{"compound": "Sc₂TiZnN", "space_group": "P4/mmm", "method": "r2SCAN", "a-axis lattice constant [Å]": 4.367, "c-axis length [Å]": 4.142, "crystal density [g cm⁻³]": 4.565, "average nearest-neighbor distance [Å]": 2.304, "average distance d_avg from Sc to the 2 nearest atoms [Å]": 2.184}
{"compound": "Ruddlesden–Popper Sr3Ti2O7", "space_group": "I4/mmm", "system": "Sb substituting for Ti, 1 in 8", "method": "r2SCAN+D3(BJ)-ATM", "remark": "doubtful: the moment doesn't fit the electron count, so bands are partly filled on this k-mesh", "net spin magnetization integrated over the cell [Bohr magnetons]": 0.556, "largest on-site spin moment [Bohr magnetons]": 0.099}
{"compound": "Ba2MgSn6", "space_group": "P-3m1", "method": "r2SCAN", "mean atomic volume [Å³/atom]": 30.4}
{"compound": "(110) V₂MoMn surface", "space_group": "F4̄3m", "system": "t_film = 10.4 Å", "method": "r2SCAN", "average nearest-neighbor distance [Å]": 2.490, "film thickness t from the outermost nuclear positions [Å]": 8.427, "min. internuclear distance [Å]": 2.389}
{"compound": "Sc₃GaCN", "space_group": "P3̄m1", "system": "zinc incorporated on the gallium sublattice, 1-in-6 replacement", "method": "HSE06", "energy of substitution [eV]": 0.67}
{"compound": "(010) RuRh₂Co₂Al₅ surface", "space_group": "Cm", "system": "t_film = 8.2 Å", "method": "GAM", "remark": "doubtful: it includes the strain energy of another functional's geometry", "surface energy [J/m^2]": 2.67}
{"compound": "potassium metaplumbate", "space_group": "Cmc2₁", "system": "scandium incorporated on the lead sublattice, 1-in-6 replacement", "method": "HSE06", "a-axis lattice constant [Å]": 10.68, "unit-cell parameter b [Å]": 6.983, "c-axis length [Å]": 5.971, "⟨d_NN⟩ (dopant site, 5-fold coordination) [Å]": 2.076, "ΔV/V (per-atom volumes) [%]": -0.798}
{"compound": "(100) Rb₂NiBr₅ surface", "space_group": "I4mm", "system": "t_film = 11.1 Å", "method": "HISS", "magnetization M [μB/atom]": 0.12}
{"compound": "InGa₃Al₂P₆", "space_group": "C2", "method": "HSE06", "theoretical largest energy gap near the Fermi level [eV]": 2.253, "theoretical energy of the lowest unoccupied state relative to the highest occupied state [eV]": 2.253}
{"compound": "(110) Ag₂Cu surface", "space_group": "Fmmm", "system": "t_film = 7.6 Å", "method": "r2SCAN", "theoretical energy gap [eV]": 0.00}
{"compound": "HfAlC₂", "space_group": "P4/mmm", "method": "r2SCAN", "electronic DOS in a window of about ±0.4 eV centered on the Fermi energy [states/eV per atom]": 0.516}
{"compound": "Mg₃Y₃Zn₂Al", "system": "film, in (101̄0) orientation,, thickness: approx. 13 Å, indexing: ordered cell", "method": "optB88-vdW", "electronic DOS in a window of about ±0.2 eV centered on the Fermi energy [states/eV per atom]": 0.848}
{"compound": "Mo2AlC", "space_group": "R3m", "system": "(11-20) surface, 6.0 Å film", "method": "HSE06", "theoretical energy gap [eV]": 0.00}
{"compound": "SbTeSe", "space_group": "C2/m", "system": "(100) surface, 6.3 Å film", "method": "HSE06", "remark": "doubtful: it includes the strain energy of another functional's geometry", "surface energy [J/m^2]": 0.20}
{"compound": "CuAl₅", "space_group": "P4/mmm", "method": "PBEsol+D3", "theoretical energy gap [eV]": 0.00}
{"compound": "SnGe2N4", "space_group": "Fd-3m", "method": "r2SCAN", "bulk elastic modulus [GPa]": 221}